First-principles data

Within r2SCAN+U shifted to the HSE06 gap, CaMgMnF₆ (P3̄1c, trigonal) is found to have a refractive index at long wavelengths of 1.45, an electronic permittivity of 2.09, a refractive index at 589 nm of 1.45, a birefringence at long wavelengths of 0.025, a birefringence at 589 nm of 0.026 and a Abbe number of 92.